Simulation summary

glassy Al15.4Ti12.9Hf7.5O64.1 by r2SCAN with HSE06's shift (remark: a learned potential made the glass) => calculated Tauc gap 4.28 eV, refractive index at 633 nm 2.079
glassy germanium-tellurium-sulfur (31 at.% Ge, 33 at.% Te and 36 at.% S) by r2SCAN with HSE06's shift (remark: a learned potential made the glass; this method failed a lab check: Tauc gap, between like materials) => calculated Tauc gap 0.885 eV
glassy germanium-arsenic-tellurium (27 at.% Ge, 12 at.% As and 61 at.% Te) by r2SCAN with HSE06's shift (remark: a learned potential made the glass; this method failed a lab check: Tauc gap, between like materials) => calculated Tauc gap 0.593 eV
amorphous Al74Y15Ti11 oxide by r2SCAN with HSE06's shift (remark: a learned potential made the glass) => calculated Tauc gap 4.64 eV, refractive index at 633 nm 1.809
glassy Hf24Nb5.9Al3O67.2 by r2SCAN with HSE06's shift (remark: a learned potential made the glass) => calculated Tauc gap 4.32 eV, refractive index at 633 nm 2.120
glassy germanium-selenium-sulfur (16 at.% Ge, 54 at.% Se and 30 at.% S) by r2SCAN with HSE06's shift (remark: a learned potential made the glass; this method failed a lab check: Tauc gap, between like materials) => calculated Tauc gap 2.05 eV
glassy gallium-germanium-silicon-selenium (20 at.% Ga, 14 at.% Ge, 12 at.% Si and 54 at.% Se) by r2SCAN with HSE06's shift (remark: a learned potential made the glass; this method failed a lab check: Tauc gap, between like materials) => calculated Tauc gap 1.45 eV
amorphous Si68Al32 oxynitride with 55% N by r2SCAN with HSE06's shift (remark: a learned potential made the glass) => calculated Tauc gap 4.93 eV, refractive index at 633 nm 1.845